First-principles data

With HSE06+D3(BJ), we obtain for an O DB (two Al backbonds) + H near the a-Al2O3/ML-MoS2 interface (2.0 Å deep in a-Al2O3, measured from interface 2) (remark: one site in one model; the defect moves or rebonds away from this site; a lower structure may be missing; a lower state of another sort isn't counted; not checked against measurements) a binding energy (positive if bound) relative to interstitial H 6.5 Å into the amorphous Al2O3 (Fermi level at the VBM of monolayer MoS2) of 0.73 eV.